DFT results

- MnFe2Ni9 (space group P-3m1), -3% biaxial strain in the (0001) plane: DFT-PBEsol strain normal to the (0001) plane 1.733 %
- Cu2ZnSnO4 (space group P-3m1), (0001) plane strained biaxially by -1%: DFT-PBEsol strain normal to the (0001) plane 0.702 %
- GeSb2S4 (space group R3m), -1.6% biaxial strain in the (0001) plane: rev-vdW-DF2 strain normal to the (0001) plane 1.824 %
- MoVTe4 (space group P-6m2), (0001) plane strained biaxially by -0.75%: rev-vdW-DF2 strain normal to the (0001) plane 0.625 %
- RbPb2PBr2 (space group P-6m2), (0001) plane strained biaxially by +2%: DFT-PBE strain normal to the (0001) plane -1.261 %
- akimotoite (MgSiO3) (space group R-3), (0001) plane strained biaxially by -1.5%: DFT (r2SCAN) strain normal to the (0001) plane 0.671 %
- Ni3CuAl4 (space group R-3m), (0001) plane strained biaxially by -2%: DFT-PBEsol strain normal to the (0001) plane 1.079 %
- GaAlN2 (space group P3m1), +1.6% biaxial strain in the (0001) plane: DFT (r2SCAN) strain normal to the (0001) plane -0.800 %
- LiBaP (space group P-62m), (0001) plane strained biaxially by +1.6%: DFT-PBEsol strain normal to the (0001) plane -1.182 %
- HfZrSnSe6 (space group P3m1), (0001) plane strained biaxially by +2%: PBE+D3(BJ) strain normal to the (0001) plane -1.083 %
- siderite (FeCO3), (0001) plane strained biaxially by -0.8%: DFT-PBEsol strain normal to the (0001) plane 0.973 %
- TiPt2Se6 (space group P-3m1), +1.2% biaxial strain in the (0001) plane: PBE+D3(BJ) strain normal to the (0001) plane -1.248 %
- ordered In0.5Al1.5O3 (space group R32), (0001) plane strained biaxially by -1%: DFT-PBEsol strain normal to the (0001) plane 0.631 %
- TiSi7C8 (space group P3m1), (0001) plane strained biaxially by -4.5%: DFT (LDA) strain normal to the (0001) plane 1.389 %
- In3GaSe3S (space group P3m1), (0001) plane strained biaxially by +1%: PBE+D3(BJ) strain normal to the (0001) plane -0.734 %
- ordered Sn0.5Si0.5C (space group P3m1), (0001) plane strained biaxially by +1.2%: DFT-PBE strain normal to the (0001) plane -0.335 %
- α-GeTe (space group R3m), (0001) plane strained biaxially by +3%: DFT-PBEsol strain normal to the (0001) plane -2.715 %
- ordered SnS1.25Se0.75 (space group P3m1), (0001) plane strained biaxially by -1.5%: PBE+D3(BJ) strain normal to the (0001) plane 1.175 %
- Mo3ReS8 (space group P-6m2), +1.5% biaxial strain in the (0001) plane: PBE+D3(BJ) strain normal to the (0001) plane -0.616 %
- MgCd2ZnS4 (space group P3m1), (0001) plane strained biaxially by +1%: DFT-PBEsol strain normal to the (0001) plane -0.803 %
- Ni2CuSn (space group R3m), (0001) plane strained biaxially by +2%: DFT-PBEsol strain normal to the (0001) plane -1.391 %
- Sc6FeSb2 (space group P-62m), (0001) plane strained biaxially by -1%: DFT-PBEsol strain normal to the (0001) plane 0.931 %
- Ti5Ga4 (space group P6_3/mcm), (0001) plane strained biaxially by -2.4%: DFT (r2SCAN) strain normal to the (0001) plane 1.462 %
- VNb3S4Se4 (space group P-3m1), +2% biaxial strain in the (0001) plane: PBE+D3(BJ) strain normal to the (0001) plane -1.160 %